crystal	symmetry	theory	net spin moment [Bohr magnetons per atom]
iron nickel germanide (Fe3Ni12Ge)	Im-3m	r²SCAN	1.07
TiMo5 intermetallic	C2/m	r²SCAN	0.00